According to harmonic transition-state theory on rev-vdW-DF2, the reaction Ru(PhEt)(chd)* → Ru(cyclo[C(CHCH3)CHCHCHCHCH])(chd)* + H* on Ru(0001) (PhEt: ethylbenzene, chd: 1,3-cyclohexadiene) (remark: this method missed its lab check on barriers; an adsorbate's ring lies on the surface, and has nearly left its metal) has a lg(k_rev/s⁻¹) at 300 °C, site-normalised, unit coverages of -12.4.